Relaxed structures from a DFT study of interstitial Si near the interface of Si4O5N2 on Si(001)

They can include metastable forms and reference structures, such as a clean host or a free molecule. Learned potentials proposed many of the starting structures, and made any amorphous part.

A periodic cell (H6N22O54Si155, charge +4), relaxed in r2SCAN:
237
Lattice="11.5491 0 0 0 11.5491 0 -0.5436 -0.5228 28.8671" pbc="T T T"
O 10.912 7.294 0.164
O 0.395 11.35 0.338
O 3.309 11.336 0.378
Si 9.285 3.846 0.538
Si 10.295 11.426 0.484
Si 2.181 3.553 0.645
O 5.164 6.022 0.607
Si 4.591 7.537 0.648
Si 4.957 11.282 0.611
Si 5.177 3.271 0.796
Si 9.465 7.446 0.988
Si 2.285 7.578 0.996
Si 1.841 11.355 1.134
Si 9.557 1.798 1.812
O 5.577 8.089 1.83
Si 5.481 5.227 2.038
Si 1.796 5.526 2.039
Si 9.541 9.575 1.958
Si 5.501 1.476 2.163
Si 9.39 5.513 2.218
Si 1.831 1.84 2.267
Si 5.548 9.663 2.311
Si 1.814 9.393 2.389
Si 7.602 1.718 3.272
Si 11.343 1.859 3.411
Si 11.404 5.548 3.417
Si 7.407 5.586 3.408
Si 7.628 9.655 3.405
Si 3.653 5.535 3.501
Si 11.326 9.466 3.501
Si 3.703 1.716 3.635
Si 3.679 9.558 3.74
Si 7.51 3.647 4.741
Si 7.513 7.599 4.696
Si 7.599 -0.069 4.832
Si 11.372 7.493 4.801
Si 11.371 11.443 4.788
Si 3.707 3.679 4.931
Si 11.384 3.706 4.866
Si 3.717 7.492 4.872
Si 3.66 11.429 5.066
Si 9.421 7.528 6.12
Si 9.49 -0.107 6.2
Si 1.752 3.676 6.235
Si 5.661 3.662 6.214
Si 9.428 3.696 6.163
Si 1.746 7.53 6.172
Si 5.66 7.545 6.173
Si 5.678 11.421 6.23
Si 1.672 11.433 6.252
Si 5.658 5.619 7.543
Si 9.441 5.628 7.528
Si 1.736 9.467 7.525
Si 5.642 9.466 7.545
Si 9.474 9.468 7.496
Si 1.74 1.778 7.611
Si 5.641 1.765 7.597
Si 9.477 1.793 7.57
Si 1.762 5.625 7.568
Si 3.694 1.754 8.915
Si 7.561 1.758 8.934
Si 3.714 5.63 8.905
Si 7.554 5.628 8.929
Si 11.371 5.632 8.915
Si 3.672 9.483 8.858
Si 7.569 9.47 8.892
Si 11.378 9.475 8.893
Si -0.167 1.777 8.956
Si 3.689 7.588 10.244
Si -0.148 -0.168 10.295
Si 3.686 -0.174 10.259
Si 7.549 -0.174 10.282
Si -0.149 3.699 10.284
Si 3.699 3.68 10.252
Si 7.546 3.686 10.26
Si -0.14 7.578 10.265
Si 7.564 7.567 10.268
Si 5.599 -0.169 11.621
Si 9.471 -0.174 11.649
Si 9.464 3.647 11.608
Si 1.788 3.662 11.636
Si 5.621 3.684 11.606
Si 9.497 7.593 11.625
Si 5.615 7.662 11.593
Si 1.792 -0.183 11.662
Si 1.778 7.556 11.651
Si 5.573 5.693 12.819
Si 9.512 5.605 12.859
Si 1.79 1.742 13.032
Si 5.595 1.745 12.969
Si 9.426 1.746 13.015
Si 1.826 5.59 12.971
Si 1.846 9.458 13.065
Si 5.64 9.532 13.078
Si 9.446 9.487 13.057
Si 7.542 5.782 14.035
Si -0.182 1.571 14.341
Si -0.151 5.435 14.259
Si 3.765 5.668 14.314
Si -0.137 9.467 14.347
Si 7.483 1.71 14.374
Si 3.726 1.762 14.399
Si 3.751 9.485 14.505
Si 7.559 9.662 14.504
Si 7.335 3.859 15.257
Si -0.122 7.413 15.544
Si 7.459 7.574 15.551
Si 3.793 3.748 15.683
Si -0.185 -0.269 15.844
Si 3.756 -0.106 15.827
Si -0.166 3.447 15.776
Si 3.82 7.506 15.835
Si 7.611 -0.001 16.073
Si 9.024 3.776 16.747
Si 5.695 4.467 16.827
Si 9.377 7.265 16.786
Si 11.205 5.437 16.932
Si 1.785 6.915 16.874
Si 1.76 0.176 17.022
H 1.709 1.677 16.985
Si 1.919 4.272 16.988
Si 5.784 6.808 16.979
Si 5.575 -0.036 17.353
N 9.386 5.43 17.39
Si 9.656 -0.031 17.496
O 8.291 2.753 17.816
O 1.409 7.822 18.188
O 5.361 10.119 18.243
O 6.072 3.972 18.369
N 9.652 7.669 18.441
O 10.235 1.129 18.524
N 5.633 1.358 18.452
O 2.036 3.702 18.511
O 6.268 7.014 18.524
O 9.404 10.247 18.472
Si 6.88 2.591 18.661
Si 9.582 6.069 19.023
Si 1.829 -0.045 19.363
O 11.029 5.48 19.465
Si 9.308 8.99 19.485
N 3.54 -0.093 19.62
O 3.401 8.671 19.561
Si 4.408 9.949 19.583
Si 1.795 8.38 19.671
Si 4.519 1.329 19.827
N 1.029 1.504 19.923
Si 10.852 1.336 20.045
Si 1.92 3.043 20.016
Si 7.047 7.098 19.952
N 1.152 9.989 20.017
N 8.376 5.921 20.15
N 7.738 8.683 20.078
O 7.392 2.322 20.15
N 3.468 2.543 20.581
O 1.303 7.11 20.637
O 7.528 -0.291 20.839
Si 0.401 5.717 20.823
O 10.341 9.039 20.77
O 10.597 -0.002 20.9
O 10.12 2.511 20.892
O 1.275 4.31 20.899
O 5.365 9.725 20.861
H 6.024 6.863 20.966
Si 6.964 9.773 21.141
Si -0.111 10.198 21.184
Si 7.025 1.193 21.287
N 5.342 1.171 21.373
Si 8.962 5.648 21.769
N 10.706 5.88 22.023
H 2.858 0.559 22.094
Si 3.852 1.635 22.104
O 8.584 4.154 22.227
Si 9.238 2.679 22.278
O 7.989 1.655 22.493
O 8.057 6.731 22.547
O 7.281 9.303 22.664
O 0.556 10.365 22.653
O 5.617 7.436 23.379
Si 7.199 7.835 23.354
O 10.184 2.477 23.557
O 3.927 2.065 23.671
Si 10.935 6.171 23.724
H 1.124 4.629 23.794
O 10.786 7.753 24.07
Si 1.006 10.891 24.155
N 0.835 5.459 24.299
O 3.209 8.117 24.345
O 2.515 -0.073 24.369
H 7.053 4.366 24.357
O 9.607 5.542 24.438
O 0.047 0.559 24.588
Si 4.683 7.529 24.698
Si 3.568 1.038 24.926
Si 10.494 1.678 24.927
N 7.818 7.752 24.943
N 0.861 9.496 25.128
N 7.082 4.959 25.175
Si 8.36 6.086 25.326
Si 10.89 8.766 25.342
O 4.909 0.281 25.427
O 4.571 6.048 25.391
O 9.774 9.925 25.422
Si 2.176 8.514 25.549
O 9.212 0.943 25.595
N 5.365 8.638 25.83
O 11.038 2.786 25.961
Si 1.328 5.555 25.955
N 7.27 10.564 26.037
Si 7.048 8.843 26.053
O 3.011 1.937 26.154
Si 5.707 5.162 26.167
O 1.785 7.082 26.208
Si 8.898 11.035 26.227
O 2.449 4.468 26.395
Si 5.934 -0.065 26.648
O 10.862 7.924 26.722
O 2.931 9.382 26.68
N 5.073 3.683 26.793
Si 3.383 3.289 26.995
N -0.01 5.258 27.011
N 8.854 6.154 26.95
Si 4.435 9.117 27.171
O 6.498 1.311 27.302
Si -0.411 3.618 27.33
O 6.271 6.042 27.427
Si 10.445 6.517 27.419
O 7.438 8.391 27.573
O 9.24 11.032 27.826
Si 6.064 2.762 27.904
Si 7.608 6.8 27.944
N 5.086 10.56 27.886
O 0.678 2.833 28.229
O 4.375 7.916 28.238
O 9.843 3.57 28.267
O 7.385 3.472 28.514
H 1.209 7.304 28.516
N 3.169 2.986 28.732

A periodic cell (H6N22O54Si155), relaxed in r2SCAN:
237
Lattice="11.5491 0 0 0 11.5491 0 -0.5436 -0.5228 28.8671" pbc="T T T"
O 10.909 7.298 0.167
O 0.394 11.342 0.295
O 3.305 11.32 0.326
Si 10.3 11.417 0.496
Si 2.193 3.554 0.638
Si 9.294 3.847 0.577
O 5.154 6.022 0.588
Si 4.947 11.251 0.632
Si 4.571 7.531 0.653
Si 5.2 3.285 0.821
Si 9.463 7.445 1.006
Si 2.271 7.583 1.008
Si 1.844 11.345 1.116
Si 9.559 1.785 1.808
O 5.551 8.066 1.841
Si 5.471 5.233 2.033
Si 1.785 5.517 2.004
Si 9.548 9.578 1.957
Si 5.486 1.458 2.131
Si 1.835 1.823 2.22
Si 9.368 5.515 2.232
Si 5.532 9.657 2.289
Si 1.817 9.416 2.374
Si 7.583 1.712 3.259
Si 11.354 1.85 3.404
Si 11.402 5.548 3.413
Si 7.383 5.599 3.417
Si 7.615 9.645 3.389
Si 3.64 5.548 3.49
Si 11.336 9.446 3.506
Si 3.694 1.715 3.622
Si 3.685 9.556 3.738
Si 7.497 3.64 4.727
Si 7.496 7.599 4.7
Si 7.582 -0.075 4.816
Si 11.381 3.695 4.846
Si 11.356 7.483 4.797
Si 11.364 11.438 4.776
Si 3.696 3.677 4.903
Si 3.692 7.496 4.86
Si 3.641 11.439 5.047
Si 9.42 3.692 6.147
Si 9.411 7.511 6.12
Si 1.745 3.671 6.226
Si 5.642 3.661 6.201
Si 1.732 7.515 6.175
Si 5.633 7.533 6.169
Si 1.666 11.422 6.249
Si 5.658 11.412 6.22
Si 9.479 11.43 6.186
Si 5.649 5.608 7.543
Si 9.424 5.613 7.531
Si 1.708 9.454 7.522
Si 5.614 9.452 7.534
Si 9.453 9.453 7.488
Si 1.724 1.772 7.604
Si 5.627 1.762 7.583
Si 9.463 1.789 7.554
Si 1.744 5.612 7.571
Si 3.681 1.747 8.91
Si 7.546 1.762 8.92
Si 3.699 5.614 8.908
Si 7.538 5.607 8.937
Si 11.356 5.613 8.922
Si 7.544 9.44 8.875
Si 3.648 9.471 8.854
Si 11.359 9.459 8.891
Si 11.366 1.768 8.95
Si 3.668 7.575 10.245
Si 7.533 11.359 10.231
Si -0.174 -0.183 10.287
Si 3.664 -0.185 10.25
Si -0.175 3.68 10.296
Si 3.683 3.665 10.263
Si 7.528 3.674 10.281
Si 7.549 7.546 10.278
Si -0.167 7.565 10.272
Si 5.602 -0.173 11.578
Si 9.428 -0.205 11.613
Si 1.767 3.643 11.643
Si 9.444 3.625 11.633
Si 5.598 3.68 11.63
Si 5.595 7.638 11.597
Si 9.48 7.556 11.644
Si 1.771 -0.187 11.653
Si 1.758 7.537 11.651
Si 9.515 5.578 12.905
Si 5.531 5.69 12.866
Si 1.73 1.721 13.043
Si 5.575 1.711 12.958
Si 9.387 1.682 12.989
Si 1.759 5.572 12.982
Si 1.84 9.454 13.047
Si 5.675 9.543 13.038
Si 9.446 9.475 13.046
Si 7.518 5.764 14.053
Si -0.262 1.562 14.344
Si -0.156 5.361 14.34
Si 3.678 5.68 14.343
Si -0.137 9.4 14.332
Si 7.457 1.689 14.366
Si 3.701 1.758 14.369
Si 3.795 9.521 14.434
Si 7.568 9.61 14.508
Si 7.305 3.831 15.262
Si -0.156 7.378 15.538
Si 7.531 7.538 15.599
Si 3.699 3.72 15.673
Si 3.735 -0.106 15.815
Si 11.209 3.39 15.775
Si 3.868 7.597 15.791
Si -0.192 11.237 15.808
Si 7.608 -0.035 16.066
Si 9.016 3.821 16.74
Si 5.63 4.444 16.8
Si 9.471 7.072 16.794
H 1.699 1.614 16.946
Si 1.717 3.75 16.888
Si 1.851 7.561 16.891
Si 1.733 0.106 17.044
Si 5.797 6.798 16.959
Si 0.685 5.745 17.199
Si 5.561 -0.053 17.334
N 9.143 5.407 17.402
Si 9.674 -0.073 17.482
O 8.275 2.718 17.78
O 1.412 8.665 18.042
O 5.312 10.105 18.236
O 6.03 3.947 18.346
O 10.239 1.087 18.539
N 5.632 1.334 18.454
O 2.083 3.456 18.48
O 6.227 6.994 18.532
N 9.737 7.583 18.457
O 9.469 10.195 18.461
Si 6.879 2.588 18.619
Si 9.565 5.947 18.951
Si 1.81 0 19.413
Si 9.365 8.915 19.446
O 10.92 5.266 19.534
N 3.531 -0.082 19.641
Si 1.733 8.559 19.638
Si 4.392 9.954 19.596
O 3.369 8.688 19.677
Si 4.525 1.327 19.823
Si 7.068 7.084 19.92
N 1.001 1.502 20.011
Si 1.925 3.019 20.03
N 7.772 8.671 20.036
Si 10.823 1.337 20.056
O 7.381 2.336 20.128
N 8.377 5.912 20.151
N 1.151 10.107 20.184
O 1.192 7.145 20.357
N 3.469 2.524 20.622
Si 0.371 5.716 20.736
O 7.554 -0.284 20.819
O 10.345 9.057 20.788
O 5.399 9.735 20.841
O 10.106 2.537 20.884
O 1.342 4.366 20.853
O 10.514 0.039 20.964
H 6.066 6.896 20.969
Si 7.004 9.766 21.089
Si 7.037 1.198 21.255
Si -0.176 10.255 21.252
N 5.359 1.159 21.372
Si 8.992 5.668 21.739
N 10.746 5.919 22.017
H 2.904 0.51 22.125
Si 3.873 1.608 22.108
Si 9.244 2.69 22.273
O 8.633 4.181 22.262
O 7.982 1.677 22.476
O 8.093 6.726 22.57
O 7.313 9.3 22.625
O 0.429 10.425 22.755
Si 7.224 7.844 23.335
O 5.637 7.454 23.378
O 10.191 2.435 23.55
O 3.943 2.055 23.674
H 1.261 4.758 23.733
Si 10.963 6.196 23.711
O 10.806 7.778 24.071
Si 0.982 10.924 24.222
H 7.074 4.402 24.325
N 0.86 5.488 24.307
O 3.221 8.111 24.349
O 2.502 -0.056 24.389
O 9.652 5.566 24.455
O 0.068 0.6 24.731
Si 4.701 7.529 24.697
Si 3.573 1.045 24.937
N 7.835 7.767 24.934
Si 10.465 1.698 24.96
N 7.11 4.968 25.161
N 0.874 9.506 25.164
Si 8.385 6.101 25.319
O 4.904 0.27 25.436
O 4.597 6.038 25.37
Si 10.899 8.776 25.353
O 9.785 9.941 25.429
O 9.178 0.944 25.593
Si 2.194 8.522 25.561
N 5.375 8.628 25.835
O 10.932 2.842 25.986
Si 1.348 5.566 25.966
N 7.266 10.562 26.032
Si 7.056 8.841 26.05
O 3.023 1.959 26.152
Si 5.732 5.155 26.16
O 1.808 7.093 26.226
Si 8.89 11.036 26.24
O 2.477 4.483 26.388
Si 5.927 -0.075 26.664
O 10.865 7.931 26.726
O 2.961 9.395 26.672
N 5.098 3.682 26.788
N 8.867 6.16 26.946
Si 3.402 3.302 27.015
N 0.008 5.277 27.015
Si 4.454 9.109 27.186
O 6.487 1.306 27.302
Si -0.401 3.643 27.361
O 6.29 6.042 27.413
Si 10.454 6.525 27.43
O 7.453 8.387 27.566
O 9.226 11.032 27.831
Si 6.083 2.764 27.922
N 5.104 10.543 27.894
Si 7.623 6.798 27.951
O 0.733 2.834 28.171
O 4.374 7.89 28.227
O 9.917 3.635 28.376
O 7.448 3.448 28.456
H 1.209 7.314 28.522
N 3.194 2.996 28.729

A periodic cell (H6N22O54Si155, charge +1, net moment 1 μB), relaxed in r2SCAN:
237
Lattice="11.5491 0 0 0 11.5491 0 -0.5436 -0.5228 28.8671" pbc="T T T"
O 10.893 7.314 0.162
O 0.383 11.348 0.287
O 3.297 11.326 0.312
Si 10.289 11.426 0.482
Si 2.193 3.557 0.621
Si 9.287 3.861 0.594
O 5.156 6.026 0.587
Si 4.567 7.532 0.646
Si 4.939 11.25 0.622
Si 5.21 3.293 0.816
Si 9.445 7.453 0.996
Si 2.263 7.59 0.999
Si 1.836 11.35 1.104
Si 9.546 1.792 1.805
O 5.533 8.072 1.843
Si 9.527 9.587 1.946
Si 5.461 5.24 2.037
Si 1.768 5.523 1.993
Si 5.476 1.461 2.123
Si 1.821 1.83 2.208
Si 9.338 5.533 2.242
Si 5.513 9.664 2.287
Si 1.803 9.423 2.365
Si 7.568 1.721 3.258
Si 11.34 1.859 3.398
Si 7.359 5.616 3.431
Si 11.382 5.558 3.41
Si 7.596 9.658 3.385
Si 3.62 5.559 3.485
Si 11.318 9.454 3.496
Si 3.679 1.727 3.611
Si 3.665 9.567 3.735
Si 7.473 3.649 4.73
Si 7.472 7.619 4.706
Si 7.562 -0.063 4.816
Si 11.355 3.703 4.846
Si 11.334 7.496 4.795
Si 11.344 11.446 4.77
Si 3.672 3.688 4.897
Si 3.672 7.508 4.859
Si 3.62 11.453 5.04
Si 9.387 7.525 6.123
Si 9.459 -0.111 6.185
Si 1.721 3.681 6.224
Si 5.612 3.675 6.202
Si 9.391 3.696 6.155
Si 1.711 7.529 6.172
Si 5.61 7.555 6.176
Si 1.646 11.434 6.244
Si 5.634 11.429 6.218
Si 5.622 5.626 7.543
Si 9.394 5.625 7.533
Si 1.687 9.468 7.52
Si 5.589 9.477 7.542
Si 9.425 9.467 7.495
Si 1.696 1.781 7.603
Si 5.592 1.777 7.583
Si 9.428 1.789 7.564
Si 1.721 5.625 7.567
Si 3.649 1.753 8.917
Si 7.502 1.765 8.929
Si 3.673 5.63 8.908
Si 7.506 5.624 8.942
Si 11.33 5.627 8.915
Si 3.622 9.486 8.861
Si 7.517 9.47 8.889
Si 11.336 9.475 8.889
Si 11.338 1.78 8.952
Si 3.622 -0.178 10.268
Si 7.471 -0.172 10.274
Si 11.339 -0.171 10.29
Si 3.663 3.679 10.259
Si 7.507 3.682 10.279
Si 11.353 3.698 10.29
Si 3.634 7.589 10.252
Si 7.504 7.571 10.28
Si 11.354 7.579 10.265
Si 5.528 -0.21 11.641
Si 9.394 -0.133 11.62
Si 1.748 3.661 11.634
Si 5.581 3.658 11.626
Si 9.426 3.664 11.629
Si 5.552 7.637 11.614
Si 9.443 7.603 11.623
Si 1.725 -0.183 11.668
Si 1.722 7.548 11.657
Si 5.533 5.668 12.849
Si 9.512 5.631 12.881
Si 1.732 1.744 13.03
Si 5.563 1.701 12.981
Si 9.422 1.753 13.026
Si 1.77 5.582 12.982
Si 9.35 9.533 13.006
Si 1.75 9.453 13.074
Si 5.532 9.488 13.133
Si 7.518 5.771 14.044
Si -0.166 5.451 14.318
Si 3.702 5.599 14.331
Si -0.265 9.545 14.303
Si -0.2 1.702 14.398
Si 3.676 1.703 14.378
Si 7.471 1.7 14.359
Si 7.496 9.636 14.505
Si 3.616 9.406 14.581
Si 7.321 3.837 15.256
Si 11.133 7.508 15.383
Si 7.332 7.562 15.584
Si 3.684 3.652 15.684
Si -0.178 -0.2 15.809
Si -0.263 3.565 15.827
Si 3.677 -0.139 15.851
Si 3.624 7.373 15.92
Si 7.614 -0.018 16.057
Si 9.058 3.801 16.708
Si 9.267 7.005 16.661
Si 5.628 4.392 16.795
Si 1.792 4.005 17.012
Si 5.664 6.744 16.969
Si 1.714 0.124 17.13
H 1.686 1.622 17.062
Si 5.566 -0.031 17.283
Si 2.078 6.27 17.34
N 9.243 5.396 17.386
Si 9.706 -0.033 17.467
Si 0.254 7.62 17.549
O 8.327 2.71 17.752
O 5.35 10.099 18.147
O 6.087 3.934 18.34
N 5.672 1.334 18.428
N 10.068 7.564 18.351
O 0.899 8.85 18.377
O 9.596 10.165 18.385
O 10.277 1.104 18.546
O 2.062 3.459 18.538
O 6.265 6.936 18.498
Si 6.931 2.567 18.596
Si 9.735 5.902 18.913
O 11.139 5.323 19.448
Si 9.509 8.927 19.409
Si 1.872 0.016 19.522
O 3.32 8.735 19.466
Si 4.424 9.944 19.491
N 3.604 -0.079 19.612
Si 4.589 1.325 19.815
Si 7.159 7.039 19.846
Si 1.721 8.632 19.788
N 7.898 8.622 19.903
Si 10.873 1.354 20.058
N 1.052 1.514 20.08
O 7.455 2.295 20.09
Si 1.981 3.023 20.088
N 8.531 5.929 20.082
O 1.274 7.184 20.502
N 1.317 10.182 20.455
N 3.535 2.508 20.632
O 7.589 -0.333 20.721
O 10.462 9.071 20.749
O 5.459 9.614 20.694
Si 0.47 5.72 20.779
O 10.521 0.042 20.928
O 10.173 2.565 20.879
O 1.422 4.37 20.929
H 6.195 6.86 20.926
Si 7.063 9.705 20.965
Si 7.109 1.151 21.212
Si -0.141 10.312 21.334
N 5.434 1.135 21.352
Si 9.046 5.651 21.72
N 10.786 5.898 22.001
H 3.007 0.459 22.118
Si 3.952 1.577 22.111
O 8.65 4.162 22.21
Si 9.291 2.678 22.262
O 8.066 1.616 22.425
O 8.104 6.697 22.509
O 7.357 9.241 22.498
O 0.289 10.513 22.874
O 5.645 7.465 23.341
Si 7.238 7.822 23.284
O 10.223 2.434 23.551
O 3.995 2.042 23.667
Si 10.989 6.189 23.71
H 1.223 4.687 23.777
O 10.848 7.774 24.064
H 7.079 4.402 24.299
N 0.875 5.474 24.309
O 3.228 8.117 24.331
Si 0.962 10.974 24.305
O 2.493 -0.025 24.382
O 9.652 5.567 24.408
Si 4.71 7.528 24.67
O 0.095 0.661 24.866
Si 3.586 1.052 24.938
N 7.851 7.766 24.882
Si 10.446 1.728 24.995
N 7.119 4.968 25.135
N 0.884 9.521 25.188
O 4.609 6.032 25.331
Si 8.395 6.098 25.294
Si 10.911 8.782 25.349
O 4.9 0.255 25.438
O 9.793 9.946 25.407
O 9.15 0.945 25.564
Si 2.21 8.532 25.553
N 5.389 8.615 25.814
O 10.826 2.901 26.017
Si 1.358 5.574 25.973
Si 7.068 8.837 26.013
N 7.267 10.557 26.006
O 3.032 1.978 26.136
Si 5.739 5.152 26.136
O 1.812 7.105 26.208
Si 8.888 11.036 26.222
O 2.491 4.499 26.392
Si 5.932 -0.083 26.661
O 10.861 7.942 26.721
O 2.987 9.398 26.659
N 5.109 3.684 26.777
N 8.877 6.157 26.919
Si 3.413 3.312 27.012
N 0.021 5.298 27.025
Si 4.476 9.097 27.176
O 6.485 1.301 27.296
Si -0.41 3.674 27.389
O 6.295 6.043 27.385
Si 10.456 6.537 27.427
O 7.476 8.383 27.524
O 9.224 11.041 27.812
Si 6.097 2.766 27.912
Si 7.628 6.795 27.925
N 5.119 10.53 27.893
O 0.746 2.838 28.139
O 4.386 7.878 28.214
O 7.479 3.441 28.419
O 9.959 3.696 28.463
H 1.199 7.329 28.514
N 3.202 3.001 28.723

A periodic cell (H6N22O54Si155, charge +2), relaxed in r2SCAN:
237
Lattice="11.5491 0 0 0 11.5491 0 -0.5436 -0.5228 28.8671" pbc="T T T"
O 10.913 7.291 0.177
O 3.309 11.328 0.327
O 0.399 11.352 0.303
Si 10.305 11.417 0.496
Si 9.298 3.843 0.57
O 5.155 6.023 0.595
Si 4.951 11.252 0.622
Si 2.199 3.554 0.656
Si 4.576 7.533 0.654
Si 5.201 3.279 0.827
Si 9.466 7.446 1.009
Si 2.274 7.587 1.006
Si 1.85 11.351 1.117
Si 9.561 1.788 1.808
O 5.547 8.067 1.852
Si 5.474 5.233 2.036
Si 1.792 5.527 2.014
Si 9.552 9.581 1.956
Si 5.489 1.454 2.138
Si 1.839 1.825 2.232
Si 9.378 5.514 2.231
Si 5.534 9.663 2.283
Si 1.82 9.421 2.37
Si 7.586 1.721 3.261
Si 11.353 1.86 3.404
Si 7.389 5.605 3.417
Si 11.405 5.56 3.42
Si 7.618 9.654 3.383
Si 3.647 5.563 3.498
Si 11.34 9.457 3.504
Si 3.698 1.725 3.626
Si 3.687 9.57 3.733
Si 7.496 3.65 4.733
Si 7.497 7.613 4.696
Si 7.582 -0.065 4.813
Si 11.38 3.705 4.85
Si 11.356 7.501 4.801
Si 11.363 11.449 4.772
Si 3.696 3.689 4.905
Si 3.696 7.516 4.862
Si 3.638 11.45 5.046
Si 9.408 7.535 6.123
Si 1.663 -0.11 6.244
Si 9.479 -0.105 6.182
Si 1.745 3.686 6.227
Si 5.637 3.677 6.208
Si 9.42 3.703 6.154
Si 1.734 7.538 6.174
Si 5.637 7.561 6.171
Si 5.655 11.43 6.212
Si 5.642 5.635 7.54
Si 9.422 5.635 7.527
Si 1.706 9.479 7.521
Si 5.613 9.485 7.538
Si 9.445 9.48 7.496
Si 1.722 1.785 7.602
Si 5.619 1.77 7.582
Si 9.458 1.794 7.559
Si 1.743 5.634 7.564
Si 3.673 1.761 8.912
Si 7.535 1.775 8.921
Si 3.691 5.639 8.905
Si 7.533 5.631 8.925
Si 11.357 5.637 8.914
Si 3.643 9.502 8.857
Si 7.537 9.494 8.889
Si 11.358 9.49 8.892
Si 11.368 1.788 8.951
Si 3.687 3.686 10.248
Si 3.654 7.608 10.243
Si 7.53 7.583 10.249
Si -0.175 -0.16 10.301
Si 3.657 -0.168 10.273
Si 7.524 -0.148 10.284
Si -0.179 3.706 10.283
Si 7.522 3.693 10.26
Si -0.176 7.598 10.263
Si 5.572 -0.125 11.631
Si 1.771 3.671 11.612
Si 5.601 3.694 11.614
Si 9.434 3.661 11.604
Si 5.585 7.643 11.58
Si 9.454 7.594 11.604
Si 1.763 -0.135 11.686
Si 9.447 -0.118 11.654
Si 1.743 7.541 11.656
Si 9.474 5.622 12.845
Si 5.547 5.697 12.842
Si 5.576 1.774 13.008
Si 9.426 1.781 13.043
Si 1.756 5.578 12.965
Si 5.695 9.534 13.027
Si 9.365 9.509 12.998
Si 1.746 1.786 13.05
Si 1.797 9.471 13.069
Si 7.515 5.78 14.05
Si -0.211 5.435 14.244
Si 3.698 5.654 14.295
Si 7.48 1.741 14.39
Si -0.194 1.753 14.405
Si 3.678 1.836 14.41
Si -0.251 9.446 14.369
Si 3.823 9.464 14.505
Si 7.555 9.635 14.544
Si 7.327 3.872 15.302
Si -0.153 7.361 15.537
Si 7.534 7.55 15.598
Si -0.239 -0.171 15.802
Si 3.763 -0.058 15.816
Si -0.287 3.62 15.847
Si 3.62 3.806 15.759
Si 1.764 9.352 15.846
Si 3.771 7.428 15.889
Si 7.616 0.004 16.067
Si 9.054 3.866 16.777
Si 5.624 4.436 16.824
Si 9.468 7.091 16.826
Si 1.731 0.187 17.047
H 1.742 1.694 17.019
Si 1.68 6.818 16.969
Si 5.819 6.786 16.99
Si 1.697 4.306 17.075
Si 5.592 -0.047 17.351
N 9.297 5.433 17.436
Si 9.651 -0.037 17.523
O 8.296 2.757 17.793
O 5.351 10.091 18.204
O 1.364 7.743 18.288
N 5.647 1.334 18.449
O 6.034 3.941 18.365
N 9.782 7.633 18.444
O 10.24 1.118 18.547
O 6.306 6.957 18.535
O 9.466 10.219 18.474
Si 6.899 2.591 18.637
O 1.981 3.675 18.559
Si 9.715 6 18.985
Si 1.84 -0.08 19.408
O 11.154 5.442 19.473
O 3.408 8.646 19.545
Si 9.38 8.929 19.461
N 3.556 -0.122 19.607
Si 4.424 9.917 19.562
Si 1.808 8.338 19.734
Si 4.537 1.304 19.823
Si 7.146 7.041 19.934
N 1.044 1.461 19.956
N 7.793 8.651 20.037
Si 10.862 1.311 20.064
O 7.405 2.302 20.13
Si 1.925 3.017 20.056
N 8.494 5.906 20.146
N 1.179 9.961 20.065
N 3.484 2.504 20.587
O 1.366 7.082 20.731
O 7.553 -0.317 20.808
O 10.37 9.01 20.789
O 5.406 9.688 20.816
O 10.597 -0.03 20.91
O 10.146 2.492 20.91
Si 0.445 5.68 20.856
O 1.323 4.268 20.983
H 6.131 6.808 20.958
Si 7.01 9.732 21.097
Si -0.105 10.178 21.214
Si 7.051 1.166 21.263
N 5.367 1.137 21.362
Si 9.013 5.632 21.767
H 2.904 0.506 22.098
Si 3.883 1.597 22.106
N 10.747 5.85 22.05
O 8.609 4.14 22.236
Si 9.254 2.664 22.289
O 8.007 1.63 22.474
O 8.092 6.703 22.553
O 7.311 9.269 22.625
O 0.554 10.377 22.681
Si 7.225 7.812 23.344
O 5.639 7.425 23.375
O 10.191 2.45 23.571
O 3.95 2.045 23.663
Si 10.962 6.155 23.745
H 1.174 4.637 23.804
O 10.81 7.741 24.082
Si 1.015 10.893 24.187
N 0.863 5.45 24.322
O 3.228 8.096 24.34
O 2.524 -0.069 24.378
H 7.074 4.366 24.354
O 9.633 5.53 24.456
O 0.063 0.561 24.633
Si 4.704 7.511 24.698
Si 3.585 1.036 24.94
N 7.839 7.745 24.936
Si 10.494 1.673 24.957
N 0.879 9.486 25.137
N 7.104 4.95 25.178
Si 8.38 6.078 25.336
O 4.924 0.274 25.429
O 4.595 6.027 25.381
Si 10.906 8.755 25.357
O 9.792 9.918 25.429
O 9.21 0.926 25.6
Si 2.2 8.504 25.551
N 5.38 8.619 25.828
O 11.005 2.796 25.985
Si 1.352 5.548 25.98
Si 7.061 8.832 26.049
N 7.276 10.553 26.028
O 3.027 1.948 26.149
Si 5.727 5.145 26.175
O 1.807 7.079 26.217
Si 8.903 11.019 26.242
O 2.478 4.468 26.407
Si 5.942 -0.078 26.662
O 10.877 7.917 26.733
O 2.96 9.381 26.663
N 5.097 3.67 26.8
Si 3.404 3.287 27.024
N 0.008 5.258 27.025
N 8.871 6.15 26.957
Si 4.456 9.105 27.178
O 6.502 1.3 27.309
Si -0.391 3.619 27.36
O 6.29 6.037 27.422
Si 10.46 6.512 27.439
O 7.457 8.382 27.565
O 9.231 11.016 27.834
Si 6.085 2.754 27.929
N 5.104 10.542 27.886
Si 7.623 6.794 27.956
O 0.726 2.826 28.205
O 4.382 7.895 28.231
O 9.895 3.595 28.335
O 7.432 3.456 28.483
H 1.208 7.313 28.521
N 3.194 2.985 28.74
